First-principles data

* the reaction Zr(CH2)* → Zr* + CH2* on Si-terminated ZrSi2(021) (axes c < a < b): rev-vdW-DF2 Zr-C bond length in the transition state (breaking bond) 3.06 Å, imaginary frequency of the transition state (magnitude, rigid slab) 179 cm^-1, net charge on the adsorbate at the saddle point (Bader partitioning) -0.06 e, E_ZPE(TS) − E_ZPE(IS) -0.01 eV